Simulation summary

Calculations on defect chalcopyrite HgGa2Te4 (space group I-4) with HSE06 yield a computed lowest direct bandgap of 1.47 eV.

With r2SCAN, we obtain for MnCrO$_{4}$H (space group No. 6) a Young's modulus of 318 GPa.

With r²SCAN+rVV10, we obtain for CaO$_{2}$ (space group No. 15) a formation energy of -2.23 eV/atom. When CaO2 (I4/mmm) is measured, the formation enthalpy is -157.5 kcal/mol.

Calculations on RuFeCsAs$_{2}$ (space group No. 129) with PBE yield a magnetic moment of 0.00 μB/atom.

With r2SCAN, we obtain for IrGe (space group No. 198) a magnetic moment of 0.00 μB/atom.

Calculations on Bi$_{3}$Rh (space group No. 62) with r²SCAN+D4 yield an average volume per atom of 27.1 Å^3/atom.

Calculations on SbBO$_{4}$ (space group No. 141) with r2SCAN yield a ρ of 6.06 g/cm3 and a cohesive energy of the solid of 5.14 eV/atom.

Calculations on Bi$_{2}$Ge$_{2}$As$_{2}$Se$_{3}$ (space group No. 164) with r²SCAN+D4 yield an average volume per atom of 26.8 Å^3/atom.